Crystal & Symmetry & Theory & Remark & Enthalpy of formation [eV per atom] \\
\hline
Li2 Na2 O4 Pt1 & Cm & hybrid DFT (HSE06) & - & -1.20 \\
Al7 Ni5 Pt2 & P2/m & hybrid DFT (HSE06) & doubtful: it includes the strain energy of another functional's geometry & -0.84 \\